Calculated properties

The nearest metal to an H on metal at interstitial H (charge -1) in amorphous InZnO_x (In/Zn = 1/5) was studied in HSE06 on r²SCAN geometries (remark: such values missed their lab check; a learned potential made the glass; most sites probably have a lower form), where its mean absolute ⁶⁷Zn NQCC (C_Q) across 8 sites where that atom is Zn equals 22.6 MHz, its minimum magnitude of the ⁶⁷Zn quadrupolar coupling constant C_Q over 8 sites where that atom is Zn equals 8.2 MHz, its unsigned ⁶⁷Zn QCC (C_Q), max. over 8 Zn sites equals 31.4 MHz and its site-to-site variation in the absolute ⁶⁷Zn quadrupole coupling constant C_Q (1σ, 8 zinc sites) equals 8.1 MHz.

Within r²SCAN-D4//ωB97X-D3(BJ), the gas-phase DEA reaction SiF2Cl + e⁻ → SiFCl⁻ + F (remark: not checked against measurements) is found to have a reaction threshold energy from thermochemistry at 0 K of 3.91 eV.

Within r²SCAN+rVV10, vacancy-compensated Al-doped ZrO2 (monoclinic, P21/c) with 6.25% Al on cation sites and 1.56% vacancies on O sites (lattice-matched to the polar phase's (001) plane under -3% biaxial strain, own minimum-energy orientation, cation disorder from a single Zr30Al2O63 SQS) is found to have a theoretical density of 5.884 g cm⁻³ and an effective polar-mode frequency of 366 cm⁻¹.

Within r²SCAN+rVV10, layered hexagonal AlN doped with 33.3 cat% Lu, held flat (fully relaxed Al32Lu16N48 supercell, one special quasi-random structure) is found to have an average effective coordination number of Al of 4.2, a mean bond length around Al of 1.976 Å, an average effective coordination number of Lu of 4.8, a mean bond length around Lu of 2.191 Å, an average effective coordination number of N of 4.2 and a mean bond length around N of 2.029 Å.

An O atom (bonded to 1 In and 2 Zn; 3.62 Å from the defect) at an O vacancy holding one H (charge -1; as H on metal; the missing O was bonded to 1 In, 1 Ga and 2 Zn; nearest metals In at 1.7 Å, In at 2.1 Å, Zn at 2.2 Å, Ga at 2.7 Å and Zn at 3.2 Å) in amorphous InGaZnO_x (In/Ga/Zn molar ratio 1/1/2) was studied in DFT (r2SCAN) (remark: not checked against measurements; a learned potential made the glass; metals trap two of the electrons, and in HSE06 such forms are almost never as stable as charge +1; includes a lasting rearrangement of the glass; without the cell's charged background, about 0.2 eV higher per unit of positive charge; with the core hole its sign may differ), where its initial-state oxygen 1s core-electron binding energy minus its mean value in the film without defects equals -0.71 eV and its defect-induced initial-state shift in the O 1s binding energy of the same atom equals -0.04 eV.

an isolated pair of neutral F and Sn atoms (lowest electronic state found, relative to the separate atoms) was studied in scalar-relativistic r²SCAN (remark: not checked against measurements), where its pair interaction energy at an interatomic distance of 0.5 Å equals 901.3 eV, its pair interaction energy at an interatomic distance of 0.6 Å equals 504.8 eV, its pair interaction energy at an interatomic distance of 0.7 Å equals 298.1 eV, its pair interaction energy at an interatomic distance of 0.8 Å equals 184.3 eV, its pair interaction energy at an interatomic distance of 0.9 Å equals 117.0 eV and its pair interaction energy at an interatomic distance of 1 Å equals 73.33 eV.

Within DFT (r2SCAN), an H interstitial near the interface of fully strained Al0.25Ga0.75N on GaN(0001) (5.0 Å into the Al0.25Ga0.75N from interface 1, the Ga face, (0001), of GaN against Al0.25Ga0.75N, bonded to 1 Ga + 1 N at charge +1, bonded to 1 Al + 2 Ga at charge -1, Fermi level at the VBM of GaN, against H2 molecules) (remark: one site in one model; not checked against measurements) is found to have a defect formation energy in charge state +1 of -0.08 eV, a defect formation energy in charge state 0 of 2.92 eV and a defect formation energy in charge state -1 of 4.36 eV.

an isolated neutral Mg–Ba atom pair (lowest unrestricted SCF solution located) was studied in scalar-relativistic CCSD(T) (remark: less sure, as one determinant describes the pair poorly; unlike r2SCAN's), where its net number of unpaired electrons at 3.25 Å equals 0.00.

the reaction SiFI2* → SiFI* + I* on Si-terminated NbSi2(10-12) was studied in harmonic transition-state theory on RPBE//rev-vdW-DF2 (remark: the saddle has no imaginary mode on a rigid slab; the barrier may be too low, as DFT didn't follow the whole path), where its decadic logarithm of the forward rate coefficient in s⁻¹ at 200 °C equals 9.0, its decadic logarithm of the forward rate coefficient in s⁻¹ at 300 °C equals 9.5, its decadic logarithm of the forward rate coefficient in s⁻¹ at 400 °C equals 9.9 and its log10 kb (s⁻¹ per site, unit coverages) at 300 °C equals 6.2.

The B-vacancy pair (B_C–V_C) in 4H-silicon carbide (most stable configuration of each charge state) was studied in DFT (r2SCAN) (remark: not checked against measurements), where its minimum eigenvalue of the elastic dipole tensor P(q = -1), electron chemical potential at the VBM (positive for a defect that expands the host) equals -9.9 eV, its P2 (principal elastic dipole components ordered P1 ≤ P2 ≤ P3, positive = expansive), q = -1, EF = E_VBM equals 0.1 eV and its P1 in the -1 charge state for EF = Ev (elastic dipole principal values ordered P1 ≥ P2 ≥ P3, positive for dilatation of the crystal) equals 22.2 eV.

Within hybrid DFT (HSE06), a Si dangling bond (backed by three O) with added O near the interface of SiO2 on the polar faces of 4H-SiC (in a-SiO2 4.6 Å from interface 1, the Si-face 4H-SiC(0001)/a-SiO2 interface) (remark: one site in one model; shallow levels aren't counted; a lower structure may be missing; the passivant also bonds to other atoms) is found to have a stable charge state at the VBM of 4H-SiC of 0.00 e and a defect charge state with the Fermi level at the conduction band edge of 4H-SiC of -1 e.

SiF4(ads) on bare monoclinic-phase HfO2(-111) (intact molecule, surface coverage 0.76 nm^-2) was studied in rev-vdW-DF2//r²SCAN+rVV10 (remark: not checked against measurements; at best metastable, as a reacted form is lower in r2SCAN+rVV10), where its energy of adsorption, negative when adsorption is favorable equals -1.61 eV.

Within rev-vdW-DF2, Mg-substituted PtSi(011) (Si-terminated, one Si → Mg, site depth 1.9 Å) (b < a < c setting) is found to have a z(Mg) − z(top atoms of clean surface) of -2.05 Å, an off-centre displacement of the magnesium atom of 0.20 Å, a nearest Mg–Pt separation of 2.59 Å, a nearest Mg–Si separation of 2.78 Å, a Bader effective charge of Mg of 1.51 e and a maximum host-atom displacement Δr_max of 0.26 Å.

rutile TiO2 ((101) epilayer with -1% biaxial strain, sp. gr. P21/c) was studied in r²SCAN+rVV10 (remark: not checked against measurements), where its proportion of the valence band edge derived from oxygen states equals 0.98 and its Ti weight at the conduction band minimum (CBM) equals 0.97.

Within ωB97M-V//ωB97X-D3(BJ), loss of Br⁻ from gaseous CHFBr⁻ to give CHF (remark: not checked against measurements) is found to have a 0 K dissociation energy of 0.81 eV.

the transition state of the gas-phase ligand exchange Nb((CH3)3CN)(N(CH3)2)3 + AlH3 → NbH((CH3)3CN)(N(CH3)2)2 + AlH2(N(CH3)2) (step 2 of 2 along the singlet reaction coordinate) was studied in ωB97X-D3(BJ), where its Al–N distance (bond formed in the reaction) equals 1.92 Å and its Mayer bond order of the Al–N bond formed in the reaction equals 0.70.

polar orthorhombic (Pca21) Hf0.5Zr0.5O2 with Si on 3.12% of the cation sites (stress-free, one quasi-random Zr16Hf15SiO64 cell, single domain, axis 1 the long one and 3 along the polarization as counted from fluorite) was studied in r²SCAN+rVV10 (remark: not checked against measurements), where its C11 equals 389 GPa, its C22 equals 389 GPa, its C33 equals 375 GPa, its C23 equals 132 GPa, its C13 equals 115 GPa and its C12 equals 151 GPa.

Within LAK on r²SCAN geometries, an O atom (bonded to 2 In and 1 Ga at 1.83 to 2.11 Å) in amorphous InGaZnO_x (In/Ga/Zn molar ratio 2/3/1) (undefected host, quenched structure no. 2) (remark: such values missed their lab check; a learned potential made the glass) is found to have a ¹⁷O NMR quadrupolar coupling parameter C_Q of 5.17 MHz.

an interstitial F atom beneath the Al(111) surface (F coverage of 2.0 atoms/nm², most favorable site 2.15 to 4.3 Å beneath the surface) was studied in rev-vdW-DF2 (remark: this method missed its lab check on pure metals), where its absorption energy of fluorine with respect to gaseous HF minus half a molecule of H2 (negative values are exothermic) equals 0.10 eV.

Within PBE0-D3(BJ)/SMD//B3LYP-D4 with no outer waters, the aqueous-phase complex formation equilibrium [Al(H2O)6]³⁺ + C2H3O2⁻ ⇄ [Al(C2H3O2)(H2O)5]²⁺ + H2O (ligand, in any protonation state: acetate) (remark: the same calculation in ωB97M-V/SMD missed its lab check; the method's mean absolute error on like measurements is 8.8 log units) is found to have a base-10 logarithm of the binding constant K at 25 °C of 14.3.

Within r²SCAN+rVV10, one Ne atom in Si30C10O55H30 supercell representing OSG (SiCOH) with 1 terminal methyl per 3 Si (at the minimum-energy site of one simulation cell, centre 2.94 Å from the closest atom of the guest-free glass, closest contact Ne···H = 2.95 Å) (remark: not checked against measurements; the glass is a bond-switching model) is found to have a solution energy E_sol (gas-phase reference, negative = bound) of -0.14 eV and a change in zero-point energy on dissolution of 0.01 eV.

an overlayer of CH3C on Si-terminated HfSi(210) (b < c < a setting) (lateral cell area: 1.07 nm²) was studied in rev-vdW-DF2 (remark: not checked against measurements), where its integral formation energy per adsorbate at 8.4 nm⁻², CH4(g)/H2(g) references equals 2.10 eV, its integral formation energy per adsorbate at 9.4 nm⁻², CH4(g)/H2(g) references equals 2.27 eV, its integral formation energy per adsorbate at 10.3 nm⁻², CH4(g)/H2(g) references equals 2.46 eV and its integral formation energy per adsorbate at 11.2 nm⁻², CH4(g)/H2(g) references equals 2.61 eV.

Within transition-state theory on optB88-vdW//r²SCAN+rVV10 (no better than guessing on published processes), the initial uptake of RuO4 after the inhibitor thiophene (100 Pa; a layer with a one-molecule gap in each cell wherever it stays) on bare TiN(100) versus amorphous SiO2 with 4.1 OH per nm² (precursor at 10 Pa) (remark: r2SCAN+rVV10 missed its lab check on sticking probabilities; first steps on ideal surfaces, not a film's selectivity; one patch of a glass that a learned potential made; the limits are for a further step that takes 1 s or no time; the slab has a lower form; this approach missed its lab check on selectivity) is found to have a lower limit of lg(r_TiN(100)/r_SiO2) at 150 °C of 10.1, a lower limit of lg(r_TiN(100)/r_SiO2) at 250 °C of 9.0, a lower limit of lg(r_TiN(100)/r_SiO2) at 350 °C of 8.2, an upper limit of the common logarithm of the ratio of the uptake rate on the (100) surface of TiN to that on SiO2 at 150 °C of 22.2, an upper limit of the common logarithm of the ratio of the uptake rate on the (100) surface of TiN to that on SiO2 at 250 °C of 21.1 and an upper limit of the common logarithm of the ratio of the uptake rate on the (100) surface of TiN to that on SiO2 at 350 °C of 20.3.

Within r²SCAN+rVV10//rev-vdW-DF2, Ru(chd) adsorbed on Ru(0001) precovered with 1.9 C6H6 per nm² (1.59 nm² cell, chd: 1,3-cyclohexadiene) (remark: the same calculation in rev-vdW-DF2 missed its lab check on clean surfaces; the clean surface's cell may differ in width) is found to have a shift in adsorption energy vs. the clean surface (positive if weaker) of 0.47 eV.